Calculated properties

Crystal, Space group, Case, Theory, Remark, Result
cubic Y2O3, "Ia-3, No. 206", "Hf_Y–N_O center, charge state +1, C1 symmetry", DFT (r2SCAN), -, N–Hf bond length at the defect 2.131 Å; total magnetic moment (spin contribution) 1 μ_B
the aqueous cleavage of the Si-C bond of Si(NH2)3-CH2SiH3 (a cluster model of SiCN) by HF2⁻, -, "3 further explicit waters, etchant at 1 mol/L, associative path", r2SCAN-D4/SMD//B3LYP-D4, "this method missed its lab check; probably overstates the barrier, as another protonated group would leave first", "Δ‡G at 25 °C (greatest increase from the reactants or any preceding local minimum, counting those off the path) 116.4 kJ mol⁻¹; log10(k_Eyring/s⁻¹) per bond at 25 °C with 1 mol/L etchant -7.6"
adsorbate-free Si(100) with buckled Si-Si dimers in a p(2×2) arrangement, -, "O atom (bonded to H and Si, and to Si of the surface) of intact adsorbed SiMe3(OH), at a coverage of 0.85/nm²", PBEsol ΔSCF on r2SCAN+rVV10 geometries, "its lab check passed, but had no case like this; at best metastable, as a reacted form is lower", BE(O 1s) relative to E_vac of the surface prior to adsorption (single-line experimental calibration) 538.91 eV
a single Ir adatom on W(110), -, -, RPBE, the same calculation in r2SCAN+rVV10 missed its lab check on barriers, adatom migration barrier for hopping in the most favourable direction 0.829 eV
In-Zn-O in the amorphous phase (In:Zn at. ratio 5:1), -, "O atom (bonded to 4 In; 3.06 Å from the defect) at interstitial H (charge -1; as a hydroxyl; nearest metals In at 2.7 Å, In at 2.8 Å, In at 2.8 Å, In at 2.8 Å and In at 2.9 Å)", DFT (r2SCAN), "not checked against measurements; a learned potential made the glass; metals trap two of the electrons, and in HSE06 such forms are almost never as stable as charge +1; includes a lasting rearrangement of the glass; without the cell's charged background, about 0.2 eV higher per unit of positive charge; with the core hole its sign may differ", "initial-state oxygen 1s core-electron binding energy minus its mean value in the film without defects 0.39 eV; ΔEB(O 1s, initial state) with respect to the same site in the defect-free cell 0.14 eV"
α-quartz SiO2, -, "As_Si–F_i center, charge -1, spin 1/2, about C1 symmetry, nucleus: O with 1 Si at 1.59 Å and 1 As at 1.85 Å, 1.85 Å from the atom with the most spin", hybrid DFT (HSE06), this charge is never the stable one, ¹⁷O A-tensor eigenvalue of smallest magnitude -48.5 MHz; ¹⁷O principal hyperfine coupling constant (middle by magnitude) -48.6 MHz; largest-magnitude principal value of the ¹⁷O hyperfine tensor -130 MHz; core spin-polarisation contribution to A_iso(¹⁷O) 21.7 MHz
gas-phase reaction PdF2 → PdF + F, -, -, a collision-limit estimate on ωB97M(2)//PBE0-D3(BJ), not checked against measurements; spin-orbit coupling is treated only roughly; a ground state's spin is unsure, "upper-bound log10 k(p→∞) at 200 °C, with k in s⁻¹ -15.2; upper-bound log10 k(p→∞) at 300 °C, with k in s⁻¹ -9.7; upper-bound log10 k(p→∞) at 400 °C, with k in s⁻¹ -5.8"
non-crystalline InGaZnO4, -, "Zn atom (neighbours O at 1.92, 2.00 and 2.08 Å; H at 1.69 Å; nearest metal Ga at 2.99 Å; 1.69 Å from the defect) at an O vacancy holding two H (charge 0; as two H on metals; the missing O was bonded to 1 Ga and 2 Zn; nearest metals Zn at 1.5 Å, Zn at 2.7 Å, Zn at 2.8 Å, Zn at 3.5 Å and Ga at 3.5 Å)", DFT (r2SCAN), such values missed their lab check; a learned potential made the glass; the structure isn't a minimum in HSE06; includes a lasting rearrangement of the glass, ⁶⁷Zn C_Q 19.9 MHz; EFG asymmetry parameter η 0.57
self-trapped holes (a peroxide at charge +2) in amorphous In-Ga-Zn oxide (In:Ga:Zn = 4:2:3), -, "on atoms within a few Å of an O site at the top of the valence band, originally bonded to Zn at 1.90 Å, In at 2.04 Å, In at 2.17 Å", DD-PBE0, "a learned potential made the glass; not checked against measurements, and a related check on crystals missed; one site in one model", (2+/0) thermodynamic transition level below the conduction band edge 1.48 eV; (2+/0) thermodynamic transition level above the valence band edge 1.47 eV
wurtzite Al0.75Sc0.25N with Ti on 12.5% of the cation sites and compensating vacancies on 4.17% of the cation sites, -, "stress-free, one quasi-random Al28Sc12Ti6N48 cell, uniform polarization reversal through the layered hexagonal structure", r2SCAN+rVV10, this method missed its lab check; real films switch at far lower fields, "forward intrinsic coercive field (maximum-slope estimate from the switching path) 5.6 MV/cm; intrinsic coercive field from the maximum slope of the switching path, backward 7.5 MV/cm"
"missing oxygen atom in amorphous In-Ga-Zn oxide with In, Ga and Zn in the atomic ratio 1:4:1", -, "N = 174 atoms, sample 2", HSE06 (relaxed in HSE06), a learned potential made the glass; not checked against measurements; the RPA puts such levels lower in energy, "thermodynamic (+2/0) level measured downwards from the conduction band minimum, with the site optimized separately for each charge state 0.14 eV"
Ru(dmbd)(CO)3 adsorbed on Ru(0001) precovered with 3.8 NH per nm², -, "1.59 nm² cell, dmbd: 2,3-dimethylbutadiene", rev-vdW-DF2, -, d_max(C-O) within the adsorbate 1.24 Å
monoclinic (P21/c) HfO2 with Er on 6.25% of the cation sites and compensating vacancies on 1.56% of the O sites, -, "stress-free, one quasi-random Hf30Er2O63 cell", r2SCAN+rVV10, -, mean Bader charge on Er atoms 2.21 e; mean Bader charge on Hf atoms 2.72 e; mean Bader charge on O atoms -1.36 e
the reaction RhF6(g) + 3/2 N2H4(g) → Rh(s) + 3/2 N2(g) + 6 HF(g), -, -, optB88-vdW//rev-vdW-DF2, "this method missed its lab check, putting depositions too far uphill", reaction energy without zero-point or thermal corrections -7.44 eV; Gibbs free energy of reaction at 200 °C and 1 bar partial pressure of each gas -11.15 eV; Gibbs free energy of reaction at 300 °C and 1 bar partial pressure of each gas -11.85 eV; Gibbs free energy of reaction at 400 °C and 1 bar partial pressure of each gas -12.55 eV
gas-phase dissociative ionization e⁻ + PH2(OEt) → PH(OEt) + H⁺ + 2 e⁻, -, -, PBE0-D3(BJ)//ωB97X-D3(BJ), not checked against measurements, 0 K thermochemical limit for the reaction 16.80 eV
Ir adatom on free-standing monovacancy graphene (one C atom missing), -, -, rev-vdW-DF2 on r2SCAN+rVV10 geometries, the same calculation in r2SCAN+rVV10 missed its lab check, "E_ads at the most favorable site, referenced to the isolated atom, positive for binding 9.47 eV; relative energy of the permeation transition state (reference: isolated atom) -6.03 eV; most favorable site energy, adatom on the perfect sheet as reference -7.96 eV; transition-state energy for passing through the sheet, relative to an adatom on the pristine sheet -4.52 eV"